{"compound": "BaSrGaGe", "space_group": "Amm2", "method": "MS-B86bl", "formation enthalpy [eV/atom]": -0.52}
{"compound": "BaMgPd2Zn2", "space_group": "P-3m1", "method": "PET-OMat-S (machine-learned potential)", "remark": "without LO-TO splitting", "ω_max(Γ) [1/cm]": 222}
{"compound": "ordered Ba0.5Ca0.5Se", "space_group": "P6_3/mmc", "method": "DFT (LDA)", "lowest zone-center optical phonon frequency (negative if imaginary) [1/cm]": 57.24}
{"compound": "CdInAlO4", "space_group": "Imma", "method": "DFT-PBEsol", "B0 [GPa]": 156}
{"compound": "YCo2SiAs", "space_group": "I4mm", "method": "PBEsol+DMFT", "maximum dynamically screened moment of a d shell in the paramagnetic state [μ_B]": 0.347, "largest instantaneous d-shell moment m_inst [μ_B]": 1.395, "m*/m_band": 1.613}
{"compound": "In2GaF5", "space_group": "I4mm", "method": "r2SCAN+rVV10", "lattice parameter a [angstrom]": 5.851, "cell parameter along the c axis [angstrom]": 8.837, "ρ [g/cm3]": 4.328, "average distance from each atom to its closest neighbor [angstrom]": 2.017, "smallest first-neighbour distance of gallium [angstrom]": 1.792, "distance from Ga to its farthest first-shell neighbor [angstrom]": 1.868}
{"compound": "BaLuCu2Ge2", "space_group": "P-3m1", "method": "DFT-PBEsol", "bulk resistivity at room temperature [μΩ-cm]": 44.1}
{"compound": "SrCdOTe", "space_group": "P63mc", "method": "SevenNet-l3i5 (machine-learned potential)", "remark": "without LO-TO splitting", "ω_max(Γ) [1/cm]": 449}